compound, space group, method, modulus of rigidity [GPa], elastic modulus (E) [GPa], negative ratio of transverse to axial strain, volumetric mass density [g/cm3], bulk modulus (K) [GPa], universal anisotropy
orthorhombic TbGa, Cmcm, r2SCAN, 46.1, 114, 0.24, 7.90, 71.8, 0.38